| Formula | Case | Functional | Remark | log10 of the site-normalized net reaction rate in s⁻¹ at 150 °C, with competing channels neglected | log10 of the site-normalized net reaction rate in s⁻¹ at 250 °C, with competing channels neglected | log10 of the site-normalized net reaction rate in s⁻¹ at 350 °C, with competing channels neglected |
|---|---|---|---|---|---|---|
| a-SiO2 slab with 4.1 surface OH per nm² | reaction O-H* + Ru(EtCp)2 → O-Ru(EtCp)* + EtCpH (Ru(EtCp)2 = bis(ethylcyclopentadienyl)ruthenium) at a full inhibitor layer of trimethoxy(propyl)silane (bound by Si(nPr)(OMe)3 + H* → SiC5H13O2* + CH4O; 2.8 per nm²), less one molecule per cell,, 1.45 nm² slab cell, gas phase at 10 Pa | transition-state theory on optB88-vdW//r2SCAN+rVV10 | not checked against measurements; one patch of a glass that a learned potential made; the slab has a lower form; with estimated vibrations | -19.4 | -15.5 | -13.0 |